Calculated properties

GGA-PBEsol predicts that the (11-20) surface of InGaPAs in P3m1 (8.1 Å film) has a surface energy of 0.5 J/m².